Computed values

Cd3 S1 Se3 Zn1 in #160, V_{Cd}^{0} center, 32-atom cell; vdW-DF-cx (remark: doubtful: the moment doesn't fit the electron count, so bands are partly filled on this k-mesh); net spin moment of the cell 0.872 μB; largest spin moment on one atom 0.222 μB